Simulation summary

Bi_3 cluster on 1L-MoS2, minimum-energy piled-up or vertical arrangement / r²SCAN+rVV10 / shortest Bi-Bi distance in the cluster 2.82 Å / d_min to surface S 2.75 Å / Bader net charge on the supported cluster (positive = electron-deficient) 0.42 e / cluster-projected net spin moment, Hirshfeld scheme 0.5 μB / adhesion energy from a single-point free-cluster reference at the supported geometry (positive if bound) 0.56 eV
Bi_5 on one layer of hexagonal BN (h-BN), most stable of the structures adsorbed flat / r²SCAN+rVV10 (remark: the program warned about an electronic state) / shortest Bi-Bi distance in the cluster 2.83 Å / d_min to surface N 3.66 Å / Bader net charge on the supported cluster (positive = electron-deficient) 0.09 e / cluster-projected net spin moment, Hirshfeld scheme 0.9 μB / adhesion energy from a single-point free-cluster reference at the supported geometry (positive if bound) 0.84 eV
a 4-atom Bi cluster on Ru(0001), lowest heaped or upright form / r²SCAN+rVV10 / shortest Bi-Bi distance in the cluster 3.09 Å / d_min to surface Ru 2.65 Å / Bader net charge on the supported cluster (positive = electron-deficient) 0.63 e / cluster-projected net spin moment, Hirshfeld scheme 0.6 μB / adhesion energy from a single-point free-cluster reference at the supported geometry (positive if bound) 7.17 eV
Bi_3/Gr, most stable of the structures adsorbed flat / r²SCAN+rVV10 / shortest Bi-Bi distance in the cluster 2.86 Å / d_min to surface C 3.61 Å / Bader net charge on the supported cluster (positive = electron-deficient) 0.06 e / cluster-projected net spin moment, Hirshfeld scheme 1.0 μB / adhesion energy from a single-point free-cluster reference at the supported geometry (positive if bound) 0.51 eV
Bi_2 cluster on 1L-WSe2, minimum-energy piled-up or vertical arrangement / r²SCAN+rVV10 / shortest Bi-Bi distance in the cluster 2.67 Å / d_min to surface Se 3.72 Å / Bader net charge on the supported cluster (positive = electron-deficient) 0.04 e / cluster-projected net spin moment, Hirshfeld scheme 0.0 μB / adhesion energy from a single-point free-cluster reference at the supported geometry (positive if bound) 0.29 eV